Calculated properties

At the SevenNet-0 (machine-learned potential) level, YTaSe₅S (space group No. 6) (remark: doubtful: it includes the strain energy of another functional's geometry) shows an energy of mixing from YTaS6 and YTaSe6 in the Pm structure of 11.26 meV/atom. At the SevenNet-0 (machine-learned potential) level, YTaSe₃S₃ (space group No. 6) (remark: doubtful: it includes the strain energy of another functional's geometry) shows an energy of mixing from YTaS6 and YTaSe6 in the Pm structure of 21.85 meV/atom.